DFT results

formula  system  functional  remark  result
In-Ga-O in the amorphous phase (In:Ga at. ratio 1:2)  O atom (neighbours Ga at 1.91 Å (which has 4 O), Ga at 1.92 Å (5 O), In at 2.18 Å (6 O); 3.41 Å from the defect) at an O vacancy (charge +2; the missing O was bonded to 4 In; nearest metals In at 2.0 Å, In at 2.2 Å, In at 2.5 Å, Ga at 3.2 Å and In at 3.5 Å), broadening width 1 eV, energies corrected to reproduce the experimental peak in ZnO  r2SCAN with half a core hole  such values missed their lab check; a learned potential made the glass; includes a lasting rearrangement of the glass  oxygen K-edge XAS onset (0.25 Mb cross-section threshold) 532.36 eV; O K-edge XAS intensity-weighted average energy (IWAE, 528–548 eV) 538.48 eV; O K-edge XAS peak position (1st of 2 peaks) 536.8 eV; position of the 2nd of 2 oxygen K-edge absorption peaks 543.5 eV
InGaZnO4 in a low-density amorphous state at 4.75 g/cm³  O atom (neighbours Ga at 1.84 Å (which has 4 O), Ga at 1.89 Å (4 O), Ga at 1.92 Å (4 O)), defect-free, melt-quenched sample 7, broadened by 1 eV, energy scale aligned to the experimental peak of ZnO  LAK with a full core hole on r2SCAN geometries  such values missed their lab check; a learned potential made the glass  oxygen K-edge XAS onset (0.25 Mb cross-section threshold) 532.88 eV; O K-edge XAS intensity-weighted average energy (IWAE, 528–548 eV) 538.55 eV; O K-edge absorption peak energy (single peak) 536.1 eV
amorphous Ga-Zn oxide (Ga:Zn = 2:1)  O atom (neighbours Ga at 1.82 Å (which has 5 O), Zn at 1.90 Å (4 O), Zn at 1.94 Å (4 O)), defect-free, quenched sample 3, 1 eV broadening, energy scale calibrated to ZnO's measured peak  LAK with a full core hole on r2SCAN geometries  such values missed their lab check; a learned potential made the glass  oxygen K-edge XAS onset (0.25 Mb cross-section threshold) 532.20 eV; O K-edge XAS intensity-weighted average energy (IWAE, 528–548 eV) 538.61 eV; O K-edge XAS peak position (1st of 3 peaks) 535.2 eV; position of the 2nd of 3 oxygen K-edge absorption peaks 538.5 eV; O K-edge XANES peak position (peak 3 of 3) 542.1 eV
amorphous indium gallium zinc oxide with an atomic ratio of In:Ga:Zn = 1:4:1  O atom (neighbours Ga at 1.82 Å (which has 4 O), Ga at 1.87 Å (4 O), Ga at 1.99 Å (5 O)), defect-free, melt-quenched sample 1, broadened by 1 eV, energy scale aligned to the experimental peak of ZnO  r2SCAN with half a core hole  such values missed their lab check; a learned potential made the glass  oxygen K-edge XAS onset (0.25 Mb cross-section threshold) 532.91 eV; O K-edge XAS intensity-weighted average energy (IWAE, 528–548 eV) 539.48 eV; O K-edge XAS peak position (1st of 2 peaks) 535.2 eV; position of the 2nd of 2 oxygen K-edge absorption peaks 539.9 eV
In-Zn-O in the amorphous phase (In:Zn at. ratio 2:1)  O atom (neighbours In at 2.05 Å (which has 5 O), In at 2.13 Å (4 O), In at 2.19 Å (5 O); 3.24 Å from the defect) at an O vacancy (charge 0; the missing O was bonded to 3 In and 1 Zn; nearest metals In at 2.0 Å, In at 2.1 Å, In at 2.5 Å, Zn at 2.8 Å and In at 3.0 Å), broadening width 1 eV, energies corrected to reproduce the experimental peak in ZnO  LAK with a full core hole on r2SCAN geometries  such values missed their lab check; a learned potential made the glass; it may ionize in a larger cell  oxygen K-edge XAS onset (0.25 Mb cross-section threshold) 530.61 eV; O K-edge XAS intensity-weighted average energy (IWAE, 528–548 eV) 538.14 eV; O K-edge XAS peak position (1st of 2 peaks) 532.6 eV; position of the 2nd of 2 oxygen K-edge absorption peaks 535.0 eV
amorphous indium gallium zinc oxide with an atomic ratio of In:Ga:Zn = 2:3:1  O atom (neighbours Ga at 1.82 Å (which has 4 O), Ga at 1.83 Å (4 O), In at 2.32 Å (6 O)), defect-free, melt-quenched sample 5, broadened by 1 eV, energy scale aligned to the experimental peak of ZnO  LAK with a full core hole on r2SCAN geometries  such values missed their lab check; a learned potential made the glass  oxygen K-edge XAS onset (0.25 Mb cross-section threshold) 532.49 eV; O K-edge XAS intensity-weighted average energy (IWAE, 528–548 eV) 538.32 eV; O K-edge XAS peak position (1st of 3 peaks) 534.5 eV; position of the 2nd of 3 oxygen K-edge absorption peaks 536.7 eV; O K-edge XANES peak position (peak 3 of 3) 538.4 eV
amorphous In-Ga-Zn oxide (In:Ga:Zn = 3:2:1)  O atom (of a hydroxyl; neighbours In at 2.26 Å (which has 6 O), In at 2.28 Å (7 O), In at 2.39 Å (6 O), In at 2.54 Å (6 O); H at 0.981 Å; 0.98 Å from the defect) at interstitial H (charge +1; as a hydroxyl; nearest metals In at 2.6 Å, In at 2.7 Å, In at 2.7 Å, Ga at 2.8 Å and In at 3.0 Å), 1 eV broadening, energy scale calibrated to ZnO's measured peak  LAK with a full core hole on r2SCAN geometries  such values missed their lab check; a learned potential made the glass  oxygen K-edge XAS onset (0.25 Mb cross-section threshold) 533.54 eV; O K-edge XAS intensity-weighted average energy (IWAE, 528–548 eV) 539.15 eV; O K-edge XAS peak position (1st of 2 peaks) 535.7 eV; position of the 2nd of 2 oxygen K-edge absorption peaks 539.5 eV
amorphous indium gallium zinc oxide with an atomic ratio of In:Ga:Zn = 1:3:6  O atom (neighbours Ga at 1.92 Å (which has 4 O), Ga at 2.00 Å (4 O), Zn at 2.06 Å (4 O), Zn at 2.26 Å (4 O); 2.39 Å from the defect) at an O vacancy (charge +2; the missing O was bonded to 1 Ga and 3 Zn; nearest metals Ga at 2.0 Å, Zn at 2.1 Å, Zn at 2.7 Å, Zn at 2.8 Å and Ga at 3.4 Å), broadening width 1 eV, energies corrected to reproduce the experimental peak in ZnO  r2SCAN with a full core hole  such values missed their lab check; a learned potential made the glass  oxygen K-edge XAS onset (0.25 Mb cross-section threshold) 532.57 eV; O K-edge XAS intensity-weighted average energy (IWAE, 528–548 eV) 538.28 eV; O K-edge XAS peak position (1st of 2 peaks) 535.0 eV; position of the 2nd of 2 oxygen K-edge absorption peaks 545.5 eV
In-Ga-O in the amorphous phase (In:Ga at. ratio 2:1)  O atom (of a hydroxyl; neighbours In at 2.22 Å (which has 5 O), Ga at 2.22 Å (6 O), In at 2.43 Å (6 O); H at 0.971 Å; 0.97 Å from the defect) at interstitial H (charge +1; as a hydroxyl; nearest metals In at 2.6 Å, Ga at 2.6 Å, In at 2.7 Å, In at 2.8 Å and In at 3.5 Å), broadening width 1 eV, energies corrected to reproduce the experimental peak in ZnO  r2SCAN with a full core hole  such values missed their lab check; a learned potential made the glass  oxygen K-edge XAS onset (0.25 Mb cross-section threshold) 533.16 eV; O K-edge XAS intensity-weighted average energy (IWAE, 528–548 eV) 538.95 eV; O K-edge absorption peak energy (single peak) 535.3 eV
Ga-Zn-O in the amorphous phase (Ga:Zn at. ratio 5:1)  O atom (neighbours Ga at 1.87 Å (which has 4 O), Ga at 1.89 Å (4 O), Ga at 1.91 Å (4 O)), defect-free, melt-quenched sample 6, broadened by 1 eV, energy scale aligned to the experimental peak of ZnO  LAK with a full core hole on r2SCAN geometries  such values missed their lab check; a learned potential made the glass  oxygen K-edge XAS onset (0.25 Mb cross-section threshold) 533.26 eV; O K-edge XAS intensity-weighted average energy (IWAE, 528–548 eV) 538.67 eV; O K-edge XAS peak position (1st of 3 peaks) 535.2 eV; position of the 2nd of 3 oxygen K-edge absorption peaks 537.4 eV; O K-edge XANES peak position (peak 3 of 3) 542.0 eV
Ga-Zn-O in the amorphous phase (Ga:Zn at. ratio 1:2)  O atom (neighbours Ga at 1.81 Å (which has 4 O), Zn at 1.91 Å (4 O), Zn at 1.93 Å (4 O); 3.76 Å from the defect) at an O vacancy (charge 0; the missing O was bonded to 2 Ga and 1 Zn; nearest metals Ga at 1.6 Å, Ga at 1.6 Å, Zn at 2.9 Å, Zn at 3.4 Å and Zn at 3.4 Å), broadening width 1 eV, energies corrected to reproduce the experimental peak in ZnO  r2SCAN with a full core hole  such values missed their lab check; a learned potential made the glass; includes a lasting rearrangement of the glass  oxygen K-edge XAS onset (0.25 Mb cross-section threshold) 532.40 eV; O K-edge XAS intensity-weighted average energy (IWAE, 528–548 eV) 538.69 eV; O K-edge XAS peak position (1st of 2 peaks) 535.5 eV; position of the 2nd of 2 oxygen K-edge absorption peaks 543.4 eV